[HSE06+D3(BJ)] monoclinic In4TeSe2S [#6]: hole mass (harmonic mean over directions) = 0.275 m_e
[DFT-r2SCAN] tetragonal Pd14CrTe [#123], neutral antisite tellurium on the palladium sublattice (site 3 of 5), 32-atom cell, μi = μi(pure element): defect formation energy = -1.13 eV
[OFR2] tetragonal AuNb [#123] (remark: doubtful: it includes the strain energy of another functional's geometry): energy of formation = -0.14 eV/atom
[DFT-HSE06] Hf3Pd4 [R-3], neutral Hf-on-Pd antisite (12-fold site), 28-atom cell: density of states within about 0.4 eV of the Fermi level = 0.560 states/eV per atom
[r²SCAN+D3(BJ)] monoclinic Sn2VTi2S10 [#12], two-dimensional crystal, 1-layer-thick film: electron affinity = 6.19 eV
[DFT-r2SCAN] orthorhombic AlAg7 [#47], zinc dopant on a silver site (site 3 of 4), 1 out of 28: lattice constant a = 2.911 Å, lattice constant b = 5.855 Å, lattice constant c = 7.932 Å, mean distance from the doped site to its 12 nearest neighbours = 2.869 Å, change in volume per atom = -0.620 %
[DFT-HSE06] rhombohedral silver aluminum selenide [#166], (10-10) face, d_slab = 6.4 Å: ionization energy = 5.19 eV
[DFT-HSE06] monoclinic Y3AcCs4Te8 [#12] (remark: doubtful: it includes the strain energy of another functional's geometry): energy of mixing from CsAcTe2 and CsYTe2 in the P63/mmc structure = 12.16 meV/atom